[r2SCAN] La4 Pd1 Sn3 (Pmm2, orthorhombic): Bader partial charge averaged over La sites = 1.35 e, Bader partial charge averaged over Pd sites = -1.45 e, Bader partial charge averaged over Sn sites = -1.31 e